Compound  Space group  Case  Theory  Remark  Result
palladium selenite  -  two-dimensional crystal, +3% in-plane biaxial strain  r2SCAN meta-GGA  doubtful: it includes the strain energy of another functional's geometry  strain energy Es 1.163 meV per atom
Pd2Fe3  I4/mmm, No. 139  at the lattice parameters of Fe3Ni2  DFT (PBEsol)  -  average nearest-neighbor distance ⟨dNN⟩ 2.383 Å; mean bond length between the Pd site and its 14 nearest neighbours 2.610 Å
Fe5Co4Pd  P4/mmm  -  DFT (PBE)  -  spin polarisation of the electronic states near the Fermi level -58.17 %; max. atomic spin moment ms 2.891 μB
BiTaK2O6  Fm-3m, No. 225  -  r2SCAN meta-GGA  -  volume 13 Å³/atom
NiPdCoMn  Pmmm, No. 47  -  DFT (PBE)  -  volume 13 Å³/atom
Al2GaInN4  Pm, No. 6  -  PBE0@PBE  -  calculated energy band gap 3.4 eV
NbTa2Si6  C222, No. 21  (001) biaxial strain, ε∥ = +2%, ε⊥ = 0  BLYP  -  calculated energy band gap 0.0 eV
AlGaNP  Pmm2, No. 25  -  DFT (PBE)  -  E_form -0.5 eV atom⁻¹
WVN2  P-3m1, No. 164  -  DFT (PBEsol)  -  E_form -0.8 eV atom⁻¹
AlB7P8  Pmm2, No. 25  -  r2SCAN+D3(BJ)  -  lattice parameter a 3.254 Å; unit-cell parameter b 7.239 Å; unit cell dimension c 11.49 Å; D_calc 2.150 g cm⁻³; average nearest-neighbor distance ⟨dNN⟩ 1.868 Å
Zn5Mg2O7  R3m, No. 160  -  r2SCAN meta-GGA  -  orientationally averaged effective hole mass (harmonic average) 0.813 m₀
InLiOTe  Pmm2, No. 25  -0.75% biaxial strain parallel to (001)  DFT (PBE)  -  first-shell O bond distance (max.) 2.163 Å; strain perpendicular to the (001) plane 1.326 %
GaIn2N3  Cm, No. 8  [001] axis strained uniaxially by +1.2%  GFN1-xTB (tight binding)  -  volume 16 Å³/atom
wurtzite zinc selenide  -  +1% biaxial strain parallel to (0001)  DFT (PBEsol)  -  strain energy Es 1.446 meV per atom; mean in-plane stress (negative in compression) 1.279 GPa
SnAl2CdO6  P-6m2, No. 187  -  DFT-LDA  -  electronic density of states near the Fermi level (within about 0.2 eV) 0.106 states/eV per atom
Bi2Sb4SeTe8  Cm, No. 8  -  PET-OMat-S+D3(BJ) (machine-learned potential)  -  E_form -0.2 eV atom⁻¹
AlGaSc2O6  P-6m2, No. 187  at p = 12 GPa  DFT (PBE)  -  calculated energy band gap 3.8 eV
tin(II) telluride  Fm-3m, No. 225  at the lattice parameters of GeTe  PW91  doubtful  electronic density of states near the Fermi level (within about 0.2 eV) 0.110 states/eV per atom
Al2GaInO6  R3, No. 146  ordered, space group R3, 62% unlike pairs  DFT (PBEsol)  -  volume 10 Å³/atom
NbHf2N3  Immm, No. 71  -  vdW-DF-cx  -  volume 11 Å³/atom
GeSi6C7  I-4m2, No. 119  -  DFT (PBE)  -  lattice parameter a 3.119 Å; unit cell dimension c 30.86 Å; D_calc 3.598 g cm⁻³; average nearest-neighbor distance ⟨dNN⟩ 1.904 Å; d_min(Ge–first shell) 1.966 Å; first-shell Ge bond distance (max.) 1.966 Å
NiPdSi  F-43m, No. 216  -  DFT (PBE)  -  volume 15 Å³/atom
h-boron nitride  -  [1-100] axis strained uniaxially by +2%  DFT-LDA  -  strain energy Es 8.974 meV per atom; σ (uniaxial, tension positive) 16.77 GPa
Cd6SeSTe4  P3, No. 143  [1-100] axis strained uniaxially by -1.2%  DFT-LDA  -  calculated energy band gap 0.3 eV